Calculated properties

1. Ca5Bi2O2 in P4/mmm: evGW0@r2SCAN onset of the high-absorption region (α ≥ 10/μm) 2.723 eV, reflectance R at λ = 589 nm 23.48 %, refractive index at 589 nm 2.880, extinction coefficient k at 589 nm 0.008, refractive index at 193 nm 1.546, extinction coefficient k at 193 nm 2.351